We ran transition-state theory with Eckart tunneling on r2SCAN-D4//ωB97X-D3(BJ) on the exchange reaction SiH₂I₂(g) + SiCl(CH₃)₃(g) → SiHClI₂(g) + SiH(CH₃)₃(g) (remark: not checked against measurements) and found that its log10(k∞/cm³ molecule⁻¹ s⁻¹) at 100 °C is -38.8, its log10(k∞/cm³ molecule⁻¹ s⁻¹) at 200 °C is -33.9, its log10(k∞/cm³ molecule⁻¹ s⁻¹) at 300 °C is -30.6 and its log10(k∞/cm³ molecule⁻¹ s⁻¹) at 400 °C is -28.3. When a Na dopant on a Be site (Na_Be) in wurtzite beryllia is calculated with r2SCAN, the QTAIM charge of the Na atom with the defect in the -1 charge state is 0.83 e. We ran r2SCAN on r2SCAN+rVV10 geometries on 2H-MoTe2 (P63/mmc) with Sb on 1% of the Te sites (2.6×10²⁰ cm⁻³) (bulk layered crystal, periodic array of neutral dopants, at the undoped r2SCAN+rVV10 lattice, no spin-orbit coupling) (remark: the same calculation in HSE06 missed its lab check) and found that its optical effective mass of the undoped host at the same hole concentration in the rigid-band approximation is 1.30 m_e and its unscreened plasma energy of the undoped host in the rigid-band approximation at the same hole concentration is 0.524 eV. When the etch step (*CH2)SiF(CH3)2 + HF(g) → *CH3 + SiF2(CH3)2(g) (HF breaking the last Si-C back bond) on (101) surface of α-cristobalite SiO₂ with a single-silanol density of 4.9 nm⁻² (1.63 nm² cell) is calculated with HSE06-D3(BJ)//r2SCAN+rVV10 (remark: not checked against measurements), the pre-reaction adsorption energy (negative = favorable) is -0.32 eV, the overall reaction energy (isolated reactants to isolated products) is -1.00 eV, the reaction energy from separated reactants to adsorbed products is -1.43 eV and the desorption energy E_des of the volatile product is 0.43 eV. When interstitial H in amorphous In-Si oxide (In:Si = 5:1) (155-atom sample no. 3) is calculated with HSE06 (relaxed in HSE06) (remark: a learned potential made the glass; not checked against measurements; the RPA puts such levels lower in energy), the depth of the (+1/-1) level below the conduction band edge with each charge state at its most stable site and only the hydride counted at -1 is -0.74 eV and the depth of the thermodynamic transition level ε(+1/-1) below the CBM, using the most stable site for each charge is -0.36 eV. When a surface O atom (bonded to H and Hf, and to Si of the adsorbate; donating an H bond to F; 0.2 Å above the adsorbate-free surface's top heavy atom) beside reacted SiMe3F (split into C3H9Si (on O) and F (on Hf)) on hydroxylated (1̄11) face of monoclinic-phase HfO₂ bearing 2.3 terminal and 2.3 bridging OH groups per square nanometer (coverage 0.76 per nm²) is calculated with r2SCAN on r2SCAN+rVV10 geometries (remark: other products may be lower), the Bader charge on O in the ground state is -1.52 e and the Bader charge of O with the core hole (hole charge included) is -0.92 e. We ran r2SCAN on Fe on Ga's site next to a vacancy of Ga in wurtzite GaN (P63mc) (net spin 6 μB at charge -2 and 5 μB at charge -3, in a metastable form at charge -3) (remark: the spin is unsure; a lower electronic state was found; such values missed their lab check) and found that its emission FWHM at 0 K for hole capture in charge state -3 is 0.30 eV. When an interstitial Rh atom (Rhᵢ) in 4H-silicon carbide (P6₃mc, no. 186) (4H polytype, charge +2, spin 1/2, about Cs symmetry, nucleus: Si with 4 C at 1.87 to 1.89 Å, 3.74 Å from the atom with the most spin) is calculated with DD-PBE0 on HSE06 geometries, the Voronoi atomic spin population ρ is 0.017 electrons. We ran HSE06+rVV10 on r2SCAN+rVV10 geometries on single Cd atom on freestanding pristine monolayer GaS (remark: not checked against measurements) and found that its energy barrier for passing through the monolayer from the landing site is 2.70 eV. We ran r2SCAN+rVV10 on the band of the symmetric N-H stretch of weakly hydrogen-bonded NH2 bonded to Hf and Si (one mode per cell) at the reacting site after the step N-H* + HfCl4 → N-HfCl3* + HCl on β-Si3N4(0001) with 6.0 NH2 and 6.0 NH per nm² (1.5 nm² cell) (remark: the product may have lower forms) and found that its average length of the bonds undergoing the stretching vibration is 1.014 Å, its Cartesian IFC between the bonded atoms in the bond direction is 40.5 eV/Å² and its hydrogen-bonding distance H···Cl/N is 2.35 Å. When an O atom (bonded to H and C; donating an H bond to O) of intact adsorbed acetylacetone (enol) on fluorinated wurtzite ZnO(10-10), with 11.9 F per nm² (coverage 0.75 per nm²) is calculated with HSE06 ΔSCF on r2SCAN+rVV10 geometries (remark: not checked against measurements; the surface is metastable, as it has a lower form; at best metastable, as a reacted form is lower; a bond of the surface opens), the O 1s CLS relative to the O bonded to H and C in gas-phase acetylacetone (Hacac) is 1.54 eV. We ran transition-state theory on r2SCAN+rVV10 with PBEsol's prefactor on a single Sb adatom at a B step (with a triangular microfacet) of Hf(0001) (remark: this method missed its lab check on barriers; the program warned about an electronic state; the slab's magnetism may be an artefact; the prefactor is assumed, and may be tenfold off; only a scale, as the barrier is under 3 kT) and found that its single-path rate of adatom descent at the step via atomic exchange at 250 °C is 1.4e+11 s⁻¹ and its single-path rate of adatom descent at the step via atomic exchange at 400 °C is 2.5e+11 s⁻¹. We ran r2SCAN+rVV10 on r2SCAN geometries on Ti_i in amorphous Si₃N₄ (mean over cells' lowest sites) (remark: not checked against measurements; a learned potential made the glass; the guest binds to a flaw of the glass in some cells) and found that its E(+1/0) - E_VBM is 1.77 eV. We ran ωB97M(2) with measured sublimation enthalpies on the reaction Ru(dmpd)2(g) + 8 O3(g) → Ru(s) + 10 CO2(g) + 4 CO(g) + 11 H2(g) (dmpd: 2,4-dimethylpentadienyl) (remark: the same calculation in ωB97M-V missed its lab check) and found that its enthalpy change of the reaction at 298 K is -60.29 eV. We ran r2SCAN+rVV10 on the polar Pca2₁ phase of Hf₀.₂₅Zr₀.₇₅O₂ with 3.12 cat.% Si (stress-free, one quasi-random Zr24Hf7SiO64 cell, uniform polarization reversal with oxygen crossing the cation planes, through Pbcm) and found that its volume per cation at the transition state is 32.89 Å³ and its calculated band gap Eg (at the transition state) is 4.3 eV. We ran dielectric-dependent r2SCAN hybrid on r2SCAN geometries on Ga-site Be in the core of the 30° Ga-core Shockley partial in gallium antimonide (F4̄3m, no. 216) (Burgers vector 1/6⟨112⟩, line along ⟨110⟩, glide plane (111), core structure: glide set, with its core atoms paired along the line, one defect per 17.3 Å of line) (remark: the same calculation in r2SCAN missed its lab check in Si; only the best place tried, as it's hardly bound or is repelled; includes the potential of a charged line, which depends on the cell; an electronic state is unsure) and found that its binding energy to the dislocation in charge state -1 (positive = attractive) is -0.08 eV. When the reaction H(g) + F* → HF(g) (abstraction by a radical) at a surface C atom on (110) surface of diamond covered with hydrogen except at the reaction site (a neighbouring C bears H, 1.07 nm² cell) is calculated with r2SCAN+rVV10 (remark: this method missed its lab check on barriers), the Ea (relative to the adsorbed state) is 0.65 eV, the relative energy of the transition state (zero = separated reactants) is 0.57 eV, the reverse reaction barrier relative to the adsorbed product state is 1.83 eV and the overall kinetic barrier for reaction and desorption (largest cumulative climb between any state and a later one) is 0.65 eV. When the reaction Ir(hfac)(CO)2* + H* → Ir(CO)2* + Hhfac* on Ir(211) precovered with 5.5 H per nm² (1.82 nm² cell, Hhfac: hexafluoroacetylacetone (enol), hfac: hexafluoroacetylacetonate) is calculated with rev-vdW-DF2 (remark: this method missed its lab check on clean surfaces' barriers; the clean surface's value is doubtful; the clean surface's cell may differ in width), the change in transition-state energy from the clean surface, with both energies relative to the gas is 1.10 eV. We ran HSE06 on interstitial O near the interface of monoclinic HfO2(001) on amorphous SiO2 (5.4 Å into the amorphous SiO2 from interface 2, bonded to 2 Si at charge 0, bonded to 2 Si at charge -2) (remark: one site in one model; the defect moves or rebonds away from this site; not converged with the cell's size; this method missed its lab check) and found that its Fermi level above the monoclinic HfO₂ VBM at which charge states 0 and -2 have equal formation energy is 2.16 eV, its EC(m-HfO₂) − E(0/-2) is 3.52 eV, its Et − Ev (0/-2), a-SiO₂ is 2.72 eV and its (0/-2) charge transition level below the CBM of amorphous SiO₂ is 4.76 eV. We ran HSE06 on r2SCAN geometries on an In atom (bonded to 5 O at 2.10 to 2.24 Å) in a-InZnO (In:Zn = 1:3) (defect-free, quenched sample 6) (remark: such values missed their lab check, which had only other elements; a learned potential made the glass) and found that its quadrupole coupling constant C_Q of ¹¹⁵In is 99 MHz. When the aqueous-phase hydrolysis of the Si-O linkage by water in the SiF₃-OSiH₃ cluster representing SiO₂ (6 further explicit waters, in pure water, associative path) is calculated with LC-ωPBE-D3(BJ)/SMD//B3LYP-D4 (remark: this method missed its lab check), the Gibbs free energy of the reactant complex relative to the separated reactants at 25 °C is 26.0 kJ mol⁻¹, the Gibbs free energy of the first intermediate (adduct) relative to the separated reactants at 25 °C is -4.2 kJ mol⁻¹, the Gibbs free energy of the second transition state (H transfer) relative to the separated reactants at 25 °C is -1.7 kJ mol⁻¹, the free energy of intermediate 2 (an adduct) with respect to the isolated reactants at 25 °C is -5.9 kJ mol⁻¹ and the Gibbs free energy of the product complex relative to the separated reactants at 25 °C is 3.6 kJ mol⁻¹. We ran r2SCAN+rVV10 on Si₂H₆ on the bare In₀.₅Ga₀.₅As(110) surface (coverage 0.69 per nm², intact) (remark: the alloy is an ordered stand-in) and found that its E_vac(after adsorption) − E_vac(before adsorption) is -0.29 eV. When an O atom (bonded to 2 In and 2 Ga at 1.93 to 2.24 Å) in amorphous In-Ga oxide (In:Ga = 1:5) (defect-free, quenched sample 8) is calculated with HSE06 on r2SCAN geometries (remark: such values missed their lab check; a learned potential made the glass), the oxygen-17 quadrupolar coupling C_Q is -1.90 MHz. When the etch reaction ZnF2(s) + 2 iPrOH(g) → Zn(OiPr)2(g) + 2 HF(g) of ZnF₂ bulk (P42/mnm) is calculated with r2SCAN+rVV10, the overall reaction energy, normalized per atom removed is 3.45 eV.